First-principles data

bare NiSi(010), in the setting Pnma, whose b is the shortest axis, B atom (bonded to 3 C, and to Si and Ni of the surface) of intact adsorbed BMe3, coverage 0.89 per nm²; RPBE ΔSCF on r2SCAN+rVV10 geometries (remark: its lab check passed, but had no case like this; the thin slab distorts; the surface is metastable, as it has a lower form); core-level B 1s binding energy (from the Fermi level, calibrated to one measured line) 189.53 eV
bare (001) surface of monoclinic HfO2, B atom (bonded to 3 Cl, and to O of the surface) of intact adsorbed BCl3, coverage 0.95 per nm²; r2SCAN ΔSCF on r2SCAN+rVV10 geometries (remark: its lab check passed, but had no case like this; the surface is metastable, as it has a lower form; at best metastable, as a reacted form is lower; a bond of the surface opens); core-level B 1s binding energy (from the vacuum level of the adsorbate-free surface, calibrated to one measured line) 198.66 eV